{"compound": "Zr3TaNi2", "space_group": "Fmm2", "method": "EAM (force field)", "lowest optical phonon at the zone centre (negative if imaginary) [cm⁻¹]": 102.3}
{"compound": "CF4 phase II", "system": "at p = 2 GPa", "method": "r2SCAN+D3(BJ)", "lowest optical phonon at the zone centre (negative if imaginary) [cm⁻¹]": 58.42}
{"compound": "Pb2SiGe3", "space_group": "Cm", "method": "r2SCAN", "lowest optical phonon at the zone centre (negative if imaginary) [cm⁻¹]": 41.35}
{"compound": "Al2PtNi", "space_group": "P4/mmm", "system": "+1.6% [001] uniaxial strain", "method": "PBEsol", "lowest optical phonon at the zone centre (negative if imaginary) [cm⁻¹]": 101.3}
{"compound": "HfMgN2", "space_group": "I-42d", "method": "PBEsol", "lowest optical phonon at the zone centre (negative if imaginary) [cm⁻¹]": 157.2, "mean electronic relative permittivity": 5.835, "long-wavelength refractive index (mean over directions)": 2.416, "birefringence (extraordinary less ordinary index)": 0.103}
{"compound": "LaNbO4", "space_group": "P2/c", "method": "r2SCAN+D3(BJ)-ATM", "lowest optical phonon at the zone centre (negative if imaginary) [cm⁻¹]": 111.0, "mean electronic relative permittivity": 4.569, "long-wavelength refractive index (mean over directions)": 2.137, "experimental value": "LaNbO4 (fergusonite, C2/c): refractive index = 2.094 (single crystal, middle principal value)"}
{"compound": "HgAu2GeS2Te2", "space_group": "C2", "system": "lattice parameters set to Ag2HgGeS2Te2 values", "method": "MACE-MPA-0 (machine-learned potential)", "lowest optical phonon at the zone centre (negative if imaginary) [cm⁻¹]": 20.29}
{"compound": "Al5P2AsSb2", "space_group": "R3m", "method": "r2SCAN", "lowest optical phonon at the zone centre (negative if imaginary) [cm⁻¹]": 45.21}
{"compound": "SrCu2SiSe4", "space_group": "I-42m", "system": "on the lattice of CaCu2SiSe4", "method": "r2SCAN", "lowest optical phonon at the zone centre (negative if imaginary) [cm⁻¹]": 18.60}
{"compound": "Cs2RbMg3H9", "space_group": "R-3m", "method": "LC-ωPBE", "lowest optical phonon at the zone centre (negative if imaginary) [cm⁻¹]": 58.70}
{"compound": "SrAuCuGe2", "space_group": "I-4m2", "method": "LDA", "lowest optical phonon at the zone centre (negative if imaginary) [cm⁻¹]": 25.78}
{"compound": "RhVNb2", "space_group": "P4/mmm", "system": "+1.5% equibiaxial strain in (001)", "method": "HSE06", "lowest optical phonon at the zone centre (negative if imaginary) [cm⁻¹]": 68.82}